Computed values

zirconia (Pca21, no. 29), Cl_i center by HSE06 → minimum Cl–Zr interatomic distance in charge state -3 2.41 Å, minimum Cl–Zr interatomic distance in charge state -4 2.43 Å